Simulation summary

compound, symmetry, functional, ΔE_f [eV/atom], observed
Pd₃Zn, P6₃/mmc, r2SCAN, -0.32, -
Sr₃Ag₄Sn₄, Immm, r2SCAN, -0.41, -
C₁₆H₁₆N₂O₂S, P1̄, r2SCAN+rVV10, -0.14, -
CaLa₂YBi₄, P2/m, r2SCAN+rVV10, -1.12, -
CmB₄O₈, C2/c, r2SCAN, -2.65, -
CsNaAc2O4, Cmcm, r2SCAN, -2.73, -
NiPt₃, P6₃/mmc, r2SCAN, -0.02, -
C₁₀H₁₃Br₂N, Fdd2, r2SCAN+rVV10, -0.07, -
Sr10Nb5O14N5, C2/m, r2SCAN, -2.55, -
La₂PtSn₃, Cm, r2SCAN, -0.89, -
K₃Bi₅(PO₄)₆, C2/c, r2SCAN, -2.18, -
SrCa₃Cu₂O₆, Cm, r2SCAN+U, -2.44, -
Ca₃Ag₃Ga, C2/m, r2SCAN, -0.34, -
Sc8AsSe3S4, R-3m, r2SCAN, -1.95, -
V₂Ni₉Sn, P4/mmm, r2SCAN, -0.16, -
CaMoO₃, P1̄, r2SCAN+U, -2.63, CaMoO3 (Pnma): formation enthalpy = -296 kcal/mol (298 K)
Ca₂PdAu₃Al₄, P4̄m2, r2SCAN, -0.73, -
C₁₂H₁₅NO₈S, P2₁, r2SCAN+rVV10, -0.42, -
ZrTaRh₂, Amm2, r2SCAN, -0.65, -
BaAgCuF₆, P312, r2SCAN, -2.42, -
SrRuF6, C2, r2SCAN, -2.86, -
MnFe4Ga, P-1, r2SCAN, -0.05, -
CsHI6, P-1, r2SCAN+rVV10, -0.42, -
Mg₂CrF₆, P4₂/mnm, r2SCAN+U, -3.44, -
Mo₂CoPt, Pmmm, r2SCAN, -0.11, -
La₂Sn₃, P1̄, r2SCAN, -0.84, -
NbVW₂S₈, Pmm2, r2SCAN+rVV10, -1.00, -
La4Ti2O4Se5, Cmc21, r2SCAN, -2.81, -
TbUSe₄, C2/m, r2SCAN+rVV10, -1.63, -
SrCoSn₂, Cmcm, r2SCAN, -0.33, -
CsEu₂F₈, Cmmm, r2SCAN, -3.47, -
Ba₄Ag₄Si₂Te₉, Pbam, r2SCAN+rVV10, -1.00, -